Simulation summary

rock salt Zn0.67Mg0.33O with S on 4.17% of the anion sites, stress-free, one quasi-random Zn32Mg16O46S2 cell | r2SCAN+rVV10 | effective number of nearest neighbors of S: 6.0 | mean bond length around S: 2.305 Å